Computed values

Formula & System & Method & Remark & Result \\
\hline
4H-SiC (P63mc) with Te on 0.781% of the C sites (3.8×10²⁰ cm⁻³) & periodic array of neutral dopants, site beside 4 Si (hexagonal), at the undoped r2SCAN lattice, site symmetry m, no spin-orbit coupling & r2SCAN meta-GGA & not checked against measurements; another form is close in energy, and other methods may prefer it & computed ε̄ − E$_V$ of the second-lowest in-gap impurity band 2.03 eV; computed bottom of impurity band 2 in the band gap, counted from lowest, above the valence-band edge 1.78 eV; computed E$_{top}$(second-lowest impurity band, in gap) − E$_{VBM}$ 2.16 eV; fractional occupancy of the second-lowest impurity band within the band gap 100 %; share on Te of the second-lowest impurity band in the gap 5 %; weight on atoms neighboring Te of the second-lowest impurity band in the band gap 24 % \\
Ge-doped MgZnO$_2$ (Pmc2₁), 6.25% Ge_Mg, 1.3×10²¹ cm⁻³ & ordered alloy, periodic array of neutral dopants, at the undoped r2SCAN lattice, no spin-orbit coupling & r2SCAN meta-GGA & not checked against measurements; the valence band edge is ill-defined & computed ε̄ − E$_V$ of the second-lowest in-gap impurity band 1.43 eV; computed bottom of impurity band 2 in the band gap, counted from lowest, above the valence-band edge 1.25 eV; computed E$_{top}$(second-lowest impurity band, in gap) − E$_{VBM}$ 1.46 eV; fractional occupancy of the second-lowest impurity band within the band gap 100 %; share on Ge of the second-lowest impurity band in the gap 29 %; weight on atoms neighboring Ge of the second-lowest impurity band in the band gap 53 % \\